Calculated properties

a free-standing (-111) film of 3 cation layers cut from monoclinic (P21/c) HfO2, in-plane lattice relaxed, with areas as cut, bare | r2SCAN+rVV10 (remark: not checked against measurements) | avg. bond length of surface O (CN = 2) 1.96 Å | average Bader charge of 2-fold coordinated surface O -1.21 e | avg. bond length of surface O (CN = 3) 2.11 Å | average Bader charge of 3-fold coordinated surface O -1.32 e | avg. bond length of surface O (CN = 4) 2.17 Å | average Bader charge of 4-fold coordinated surface O -1.35 e
a free-standing (011) film of 6 cation layers cut from polar orthorhombic (Pca21) Hf0.5Zr0.5O2, polar axis c, Hf and Zr in alternate planes, with 1 × (OH⁻ added on the positive face and H⁺ added on the negative face) per 37 Å² cell | r2SCAN+rVV10 (remark: not checked against measurements) | ⟨M–O⟩ bond length of 2-coordinated O at the negative polar (P⁻) termination 2.06 Å | Bader charge averaged over O atoms bound to 2 cations on the face with negative polarization charge -1.31 e | ⟨M–O⟩ bond length of 3-coordinated O at the negative polar (P⁻) termination 2.12 Å | Bader charge averaged over O atoms bound to 3 cations on the face with negative polarization charge -1.31 e | avg. OH–cation bond length (CN 2, negative polar face) 2.20 Å | average Bader charge of OH coordinated to 2 cations on the negatively polarized surface -0.71 e
a free-standing (101) film of 6 cation layers cut from rutile (P42/mnm) TiO2, 2×1 cell, with 3 H2O taken up on each face per 50 Å² cell | r2SCAN+rVV10 (remark: not checked against measurements; sensitive to the arrangement of H) | mean bond length of oxygen with 2 cation neighbours on the face of higher vacuum level E_vac 1.83 Å | average net Bader charge of O with 2 cation neighbors at the face with the higher E_vac -1.10 e | mean bond length of oxygen with 3 cation neighbours on the face of higher vacuum level E_vac 1.98 Å | average net Bader charge of O with 3 cation neighbors at the face with the higher E_vac -1.19 e | average bond length of OH bonded to 1 cation on the surface with the higher vacuum level 1.91 Å | mean net charge per OH from Bader analysis (bound to 1 cation, higher-vacuum-level face) -0.61 e
free-standing (001) slab of polar orthorhombic (Pca21) ZrO₂ with 6 cation layers, polar axis [001], adsorbed species: OH⁻ (positive face) and H⁺ (negative face), 1 each per 27 Å² | r2SCAN+rVV10 (remark: not checked against measurements) | average M–O_2c bond length on the positive polar face 2.00 Å | mean Bader partial charge on oxygen atoms bridging 2 cations at the face toward which the polarization points -1.29 e | average M–O_4c bond length on the positive polar face 2.22 Å | mean Bader partial charge on oxygen atoms bridging 4 cations at the face toward which the polarization points -1.37 e | avg. OH–cation bond length (CN 2, positive polar face) 2.25 Å | average Bader charge of OH coordinated to 2 cations on the positively polarized surface -0.71 e
freestanding (101̄0)-oriented α-Al₂O₃ (corundum structure, R3̄c) film 12 cation layers thick, indexed using lattice parameters 4.8, 4.8 and 13.0 Å, applied biaxial strain of -2%, nothing adsorbed | r2SCAN+rVV10 (remark: not checked against measurements) | avg. bond length of surface O (CN = 2) 1.75 Å | average Bader charge of 2-fold coordinated surface O -1.63 e | avg. bond length of surface O (CN = 3) 1.86 Å | average Bader charge of 3-fold coordinated surface O -1.66 e
a free-standing (001) film of 8 cation layers cut from β (C2/m) Ga2O3, indexed on a 12.2 × 3.0 × 5.8 Å cell, bare | r2SCAN+rVV10 (remark: not checked against measurements) | avg. bond length of surface O (CN = 2) 1.76 Å | average Bader charge of 2-fold coordinated surface O -1.22 e | avg. bond length of surface O (CN = 3) 1.94 Å | average Bader charge of 3-fold coordinated surface O -1.25 e | avg. bond length of surface O (CN = 4) 2.06 Å | average Bader charge of 4-fold coordinated surface O -1.30 e
freestanding GeO₂ thin film with (001) surfaces and 3 cation layers derived from the orthorhombic α-PbO₂-type structure (Pbcn), indexed with a = 4.3 Å, b = 5.3 Å, c = 4.8 Å, no adsorbates | r2SCAN+rVV10 (remark: not checked against measurements; it may have no barrier to the lower form; only metastable) | avg. bond length of surface O (CN = 2) 1.81 Å | average Bader charge of 2-fold coordinated surface O -1.22 e